DFT results

Crystal & Symmetry & System & Theory & Workfunction [eV] \\
\hline
LaRh2B2C & I4/mmm & (101)-oriented surface, top layer half a layer of La, then Rh & r2SCAN meta-GGA & 2.7 \\
TiV2C2 & Immm & (001)-oriented surface, top layer Ti, then C & r2SCAN meta-GGA & 3.2 \\
La2MnIr3 & R-3m & (0001)-oriented surface, top layer La, then 3 Ir & r2SCAN meta-GGA & 1.8 \\
CaLa2C & P-3m1 & (0001)-oriented surface, top layer La, then C & r2SCAN meta-GGA & 3.4 \\